With PBEsol, we obtain for a (110)-oriented Fe₃PtPd₂ surface in Pmmm, orthorhombic (8.7 Å thick film) a magnetization M of 1.67 μB/atom.
With HSE06, we obtain for La₃IrO₇ in Cmcm, orthorhombic a magnetization M of 0.18 μB/atom.
Calculations on the (11-20) surface of LaFe2Si in R3m (5.9 Å film) with mBEEF yield a magnetization M of 1.02 μB/atom.
With r2SCAN+rVV10, we obtain for a (100)-oriented CoPt₂ surface in I4/mmm, tetragonal (4.0 Å thick film) a magnetization M of 1.09 μB/atom.
Calculations on a (11-20) slab of Y₄PdCu₂Zn (t_film ≈ 7 Å, surface ∥ parent {110}_cubic, outermost Cu → Li) with HSE06 yield a magnetization M of 0.17 μB/atom.
With r2SCAN, we obtain for a (11-20)-oriented YIr₂O₆ surface in P-31m, trigonal (7.8 Å thick film) (remark: not the ground state; doubtful: the cells may differ in a second way, such as a distortion that only some of them made, so their differences needn't come from the stated change) a magnetization M of 0.11 μB/atom.
Calculations on BaFe₂P₂O₈ in R-3, rhombohedral with PBEsol yield a magnetization M of 0.62 μB/atom.
Calculations on a (11-20) slab of CoNiCu₃ (thickness ≈ 7 Å, Ir substituted for the outermost Co) with BLYP yield a magnetization M of 0.30 μB/atom.
In experiments on Fe2O3 (γ (spinel structure), Fd-3m), the saturation moment per atom is 0.472 μB (1.3 to 4.2 K, ballistic magnetisation). With LDA, we obtain for Rh2O3(II)-type Fe₂O₃ a magnetization M of 1.29 μB/atom.
Calculations on a (010)-oriented Fe₂P₂O₇ surface in P2₁/c, monoclinic (9.8 Å thick film) with r2SCAN yield a magnetization M of 0.73 μB/atom.
Calculations on a (110)-oriented CoPt₂Ni surface in Pmm2, orthorhombic (8.6 Å thick film) with LDA yield a magnetization M of 0.84 μB/atom.
With r2SCAN, we obtain for V₄Pd₄AgAu₃ in C2, monoclinic a magnetization M of 0.44 μB/atom.